Task: estimate the r2SCAN meta-GGA result for the (100) surface of tetragonal TiPd2Sn (I4/mmm) (4.3 Å film).
Answer: surface energy 1.41 J/m^2

Q: What does DFT (PBEsol) give for trigonal Ti2Ni3Cu (P-3m1)?
A: The c33 is 291.1 GPa, the c44 is 26.37 GPa, the polycrystalline Poisson's ratio ν (Hill average) is 0.389, the longitudinal acoustic velocity (polycrystalline average) is 5.651 km/s, the polycrystalline transverse sound velocity is 2.414 km/s and the θD from elastic constants is 352.6 K.

Task: estimate the r2SCAN meta-GGA result for a neutral Ag antisite on the Ni site (AgNi) (site 1 of 3) in tetragonal La2Ni4AgP3 (P-4m2) (30-atom cell).
Answer: average outward relaxation of the first-neighbor shell around the defect 0.171 Å and largest displacement of a host atom 0.171 Å

Task: estimate the HSE06 hybrid DFT result for monoclinic In6GaAs2PSb4 (Cm) (remark: doubtful: it includes the strain energy of another functional's geometry).
Answer: alloy formation enthalpy from the Cm parent compounds In6GaAs3Sb4 and In6GaP3Sb4 -1.239 meV/atom

Q: What does TM give for rhombohedral K3MoO3F3 (R3) (remark: doubtful: it includes the strain energy of another functional's geometry)?
A: The heat of formation is -2.52 eV atom⁻¹.

Task: estimate the MS2 result for the (110) surface of tetragonal yttrium orthotantalate (I4_1md) (4.9 Å film) (remark: doubtful: it includes the strain energy of another functional's geometry).
Answer: surface energy 0.69 J/m^2

Task: estimate the DFT (PBEsol) result for a N dopant on an O site (NO) (site 1 of 3) in monoclinic YGaO3 (C2/c) (1 in 24).
Answer: cell spin magnetic moment 1 μB and largest on-site spin moment 0.585 μB

Task: estimate the mBEEF result for trigonal RbIrPoO6 (P312) (remark: doubtful).
Answer: reciprocal of the direction-averaged inverse hole effective mass 0.799 m0

Task: estimate the PBEsol+D3(BJ) result for a Se dopant on a S site (SeS) (site 1 of 3) in monoclinic ordered GaTe0.25S0.75 (Cm) (1 in 12) (remark: doubtful: it includes the strain energy of another functional's geometry).
Answer: ΔE_sub 0.35 eV

Task: estimate the DFT (PBEsol) result for Ba2SiSe2S2 (P21/m).
Answer: alloy formation enthalpy from the P21/m parent compounds Ba2SiSe4 and Ba2SiS4 20.02 meV/atom

Q: What does HISS give for a La dopant on an Y site (LaY) in monoclinic YSnF7 (P2_1) (1 in 4)?
A: The calculated largest Eg near the Fermi energy is 8.806 eV and the calculated energy gap between occupied and unoccupied states is 8.806 eV.

Q: What does SG4 give for a neutral As vacancy (VAs) in tetragonal CaRhAsF (P4/nmm) (32-atom cell)?
A: The density of electronic states g(E) within roughly 0.4 eV on either side of the Fermi level is 0.320 states/eV per atom.

Task: estimate the TM result for an Al dopant on a Sc site (AlSc) in B1 scandium monoselenide (1 in 16) (remark: doubtful: it includes the strain energy of another functional's geometry).
Answer: ΔE_sub 2.50 eV

Q: What does HSE06 hybrid DFT give for the (11-20) surface of hexagonal RbLuO2 (P6_3/mmc) (5.1 Å film)?
A: The electron affinity is 1.07 eV.

Task: estimate the r2SCAN meta-GGA result for the (110) surface of tetragonal Mg2Rh3In (P4/mmm) (6.6 Å film).
Answer: work function Φ 4.36 eV

Task: estimate the MS-PBEl result for the (0001) surface of Bi2Se3 (R-3c) (6.5 Å film) (remark: doubtful: it includes the strain energy of another functional's geometry).
Answer: surface energy 0.22 J/m^2

Q: What does HISS give for the (11-20) surface of trigonal SrMg5P4 (P-3m1) (4.2 Å film)?
A: The ionization potential (IP) is 4.95 eV.

Task: estimate the r2SCAN+rVV10 result for an Ag dopant on a Mn site (AgMn) (7-fold site) in orthorhombic manganese monoselenide (Pmm2) (1 in 12) (remark: doubtful: the moment doesn't fit the electron count, so bands are partly filled on this k-mesh).
Answer: cell spin magnetic moment 4.484 μB and largest on-site spin moment 4.382 μB

Q: What does HSE06 hybrid DFT give for the (11-20) surface of MgCdHg2Te4 (R3m) (4.6 Å film)?
A: The surface energy is 0.16 J/m^2.

Q: What does optPBE-vdW give for a (110) film of Cu4Al (about 12 Å thick ({210} on the underlying cubic axes), with Ir for the outermost Cu)?
A: The calculated band-gap energy is 0.00 eV.

Q: What does vdW-DF-C09 give for the (10-10) surface of Au2Cu (P-62m) (6.5 Å film)?
A: The density of electronic states g(E) within roughly 0.2 eV on either side of the Fermi level is 0.305 states/eV per atom.

Q: What does optB86b-vdW give for the (001) surface of HfMoGe (Pnma) (16.5 Å film)?
A: The calculated band-gap energy is 0.00 eV.

Task: estimate the EAM (force field) result for the (10-10) surface of Ti3Al (P63/mmc) (4.9 Å film).
Answer: surface energy 1.35 J/m^2

Task: estimate the r2SCAN meta-GGA result for a neutral Tl vacancy (VTl) in hexagonal thallium(I) orthoborate (P6_3/m) (28-atom cell).
Answer: average outward relaxation of the first-neighbor shell around the defect 0.159 Å and largest displacement of a host atom 0.280 Å